Task: estimate the B2GP-PLYP-D3(BJ)//ωB97X-D3(BJ) result for the gas-phase dissociative electron attachment e⁻ + In(allyl)Me → InMe + allyl⁻ (remark: not checked against measurements).
Answer: thermochemical threshold energy at 0 K 0.05 eV

Task: estimate the PBE0-D3(BJ)//ωB97X-D3(BJ) result for the ionizing collision of an electron with a free LaO molecule yielding La + O⁺ + 2e (remark: not checked against measurements; includes a large, rough spin-orbit shift; an atom's spin-orbit lowering may be too small).
Answer: thermochemical threshold energy at 0 K 21.50 eV

Q: What does PBE0-D3(BJ)//ωB97X-D3(BJ) give for the gas-phase dissociative ionization e⁻ + InO(OH) → In(OH)⁺ + O + 2 e⁻ (remark: not checked against measurements)?
A: The thermochemical threshold energy at 0 K is 11.21 eV.

Task: estimate the r²SCAN-D4//ωB97X-D3(BJ) result for the RuHF⁺ + H + 2e⁻ channel in electron ionization of gaseous RuH2F (remark: not checked against measurements; a species has a lower, rearranged form).
Answer: thermochemical threshold energy at 0 K 11.29 eV